Compound & Case & Method & Shortest Ti-H distance [Å] \\
\hline
single Ti adatom on free-standing monolayer h-BN with an H-terminated six-atom ring vacancy (6 rim atoms, one H each) & adsorbed state, relaxed & r2SCAN+rVV10 & 2.30 \\